| compound | method | remark | result |
|---|---|---|---|
| hexagonal Ti (0001)/α2-Ti₃Al (0001) interface, coincidence cell 2 | r²SCAN+rVV10 | - | separation work 4.80 J/m2; shortest interatomic distance across the interface 2.85 Å; V_CPD 0.422 eV |
| cubic LaMg₂ (100)/cubic TaN (100) interface | r²SCAN+rVV10 | - | separation work 2.06 J/m2; shortest interatomic distance across the interface 2.13 Å; V_CPD 0.486 eV |
| rock-salt PaAs (100)/c-BN (100) interface | r²SCAN+rVV10 | this method failed a lab check: work of separation | separation work 2.87 J/m2 |
| Pm-3m Ti3InN(111) on Pmc21 AlInN2(100) [wurtzite (11-20)] | r²SCAN+rVV10 | - | shortest interatomic distance across the interface 1.87 Å; dipole-induced potential shift at the interface 0.858 eV |
| Pnnm CuSe2(001) on Pmn21 Cu3PSe4(110) | r²SCAN+rVV10 with HSE06 band edges | this method failed a lab check: a barrier's change between two metals on one substrate | Φ_Bn 0.704 eV; Φ_Bp 0.368 eV |
| amorphous Ta₀.₆Al₀.₄O₂.₁ on GaN | dielectric-dependent PBE0 | a learned potential made the glass | computed E_g (insulator) 6.37 eV |
| tetragonal NbTe₄ (110)/orthorhombic Ca₃SiO (100) interface | r²SCAN+rVV10 | - | shortest interatomic distance across the interface 2.56 Å; dipole-induced potential shift at the interface 1.78 eV |
| cubic AlP (110) covered by monoclinic LaTaO₄ (100) | r²SCAN+rVV10 with HSE06 band edges | - | valence band lineup (LaTaO₄ measured from AlP) -2.99 eV; conduction band lineup (LaTaO₄ measured from AlP) -0.255 eV |
| Fm-3m Cu(100) on P4/nmm LaSF(001) | r²SCAN+rVV10 | - | shortest interatomic distance across the interface 2.36 Å; dipole-induced potential shift at the interface 0.101 eV |
| Fm-3m ThO2(110) on Fm-3m MgSe(100) | r²SCAN+rVV10 | - | separation work 1.13 J/m2; shortest interatomic distance across the interface 2.06 Å; dipole-induced potential shift at the interface -1.97 eV |
| Fm-3m Ag(110) on F-43m NbFeSb(110) | r²SCAN+rVV10 with HSE06 band edges | this method failed a lab check: a barrier's change between two metals on one substrate | Φ_Bn 0.741 eV; Φ_Bp 0.515 eV |
| pyrochlore La₂Zr₂O₇ (110) covered by perovskite CaSnO₃ (100) | r²SCAN+rVV10 with HSE06 band edges | - | valence band lineup (CaSnO₃ measured from La₂Zr₂O₇) -0.702 eV; conduction band lineup (CaSnO₃ measured from La₂Zr₂O₇) -2.04 eV |